* InGaSe$_3$ (Cmc2$_1$, orthorhombic), isolated sheet, thickness 1 layer: HSEsol CBM depth below vacuum 4.61 eV
* PtNiS$_4$ (P2/m, monoclinic), isolated sheet, thickness 1 layer: r2SCAN+D3(BJ) CBM depth below vacuum 5.54 eV
* wolframite-type FeVO4 (P2/c), (001) surface, 9.5 Å film: PBEsol (remark: not the ground state) CBM depth below vacuum 6.00 eV
* SrBiO$_3$ (11-20) surface (R-3, rhombohedral), film 12.2 angstroms in thickness: rVV10 CBM depth below vacuum 3.94 eV
* BeCdSe$_2$ (010) surface (Pmc2$_1$, orthorhombic), film 20.9 angstroms in thickness: PBEsol CBM depth below vacuum 3.79 eV
* ordered Cd$_{0.2}$Hg$_{0.4}$Zn$_{0.4}$Se (100) surface (Imm2, orthorhombic), film 8.3 angstroms in thickness: LDA CBM depth below vacuum 4.61 eV
* YI$_3$, substitutional La impurity at the Y site in a sheet, 1 in every 8 substituted: vdW-DF-cx CBM depth below vacuum 3.55 eV
* ZrTeHI (R3m), sheet, 2 layers: rVV10 (remark: doubtful) CBM depth below vacuum 3.04 eV
* PbSnSe$_2$, isolated sheet: rVV10 (remark: doubtful) CBM depth below vacuum 5.43 eV
* In2Al3PAs4 (Cm), (010) surface, 4.1 Å film: PBEsol CBM depth below vacuum 3.71 eV
* ordered In$_{0.5}$Al$_{0.5}$P$_{0.5}$As$_{0.5}$ (010) surface (Cm, monoclinic), film 4.1 angstroms in thickness: HSE06 CBM depth below vacuum 3.41 eV
* CsKS (P4/nmm), (100) surface, 7.6 Å film: PBEsol CBM depth below vacuum 1.31 eV
* Mg2Zn3Se5 (I-4m2), (100) surface, 6.1 Å film: HISS CBM depth below vacuum 3.29 eV
* ordered MgSe$_{0.5}$Te$_{0.5}$ (11-20) surface (R-3m, rhombohedral), film 6.0 angstroms in thickness: SCAN CBM depth below vacuum 4.32 eV
* CdHgAsBr (Pmma, orthorhombic), isolated sheet, 2 layers thick: rVV10 CBM depth below vacuum 4.90 eV
* Fr$_3$OI (10-10) surface (P6$_3$/mmc, hexagonal), film 14.1 angstroms in thickness: HSE06 CBM depth below vacuum 1.55 eV
* HfSn$_2$GeO$_8$ (100) surface (Cmmm, orthorhombic), film 9.9 angstroms in thickness: optB86b-vdW CBM depth below vacuum 5.90 eV
* K$_2$BaCd$_2$Te$_4$ (010) surface (C2/m, monoclinic), film 6.9 angstroms in thickness: HISS CBM depth below vacuum 2.89 eV
* YScN$_2$ (001) surface (I4$_1$/amd, tetragonal), film 9.3 angstroms in thickness: PBEsol CBM depth below vacuum 3.18 eV
* Ca$_2$MoO$_5$ (100) surface (C2, monoclinic), film 8.6 angstroms in thickness: HSEsol CBM depth below vacuum 1.93 eV
* Bi$_3$InTe$_6$ (110) surface (Cmc2$_1$, orthorhombic), film 9.6 angstroms in thickness: revTPSS CBM depth below vacuum 4.44 eV
* Cs$_2$GeSeTe (010) surface (P2$_1$/m, monoclinic), film 4.4 angstroms in thickness: r2SCAN CBM depth below vacuum 1.65 eV
* LaRuSbO$_6$ (11-20) surface (P312, trigonal), film 10.5 angstroms in thickness: r2SCAN CBM depth below vacuum 4.73 eV
* SrCa$_2$Te$_3$ (010) surface (Immm, orthorhombic), film 16.1 angstroms in thickness: r2SCAN CBM depth below vacuum 2.64 eV
* ordered Ga$_{0.25}$Al$_{0.75}$P$_{0.5}$As$_{0.5}$ (11-20) surface (P3m1, trigonal), film 7.9 angstroms in thickness: r2SCAN CBM depth below vacuum 3.71 eV
* Rb2KCoH6 (Fm-3m), (110) surface, 5.9 Å film: HSE06 CBM depth below vacuum 1.18 eV
* TaMoReSe$_6$ (Cm, monoclinic), isolated sheet, 2 layers thick: optB88-vdW CBM depth below vacuum 4.39 eV
* ZrSnTe$_4$ (Cmc2$_1$, orthorhombic), isolated sheet, 2 layers thick: HSE12 CBM depth below vacuum 3.86 eV
* SrO$_2$ (100) surface (Immm, orthorhombic), film 18.9 angstroms in thickness: r2SCAN CBM depth below vacuum 1.24 eV
* Rb$_2$ZnAsH (010) surface (P2$_1$/m, monoclinic), film 8.4 angstroms in thickness: BEEF-vdW CBM depth below vacuum 1.95 eV
* MgTi$_3$O$_6$, (11-20) surface slab, thickness ≈ 8 Å, indices referred to the ordered cell, C substituted for the outermost O: PBEsol CBM depth below vacuum 4.69 eV
* SrPdTe (11-20) surface (P-6m2, hexagonal), film 6.9 angstroms in thickness: sX-LDA (remark: doubtful: this k-mesh is coarse for a metal) CBM depth below vacuum 3.54 eV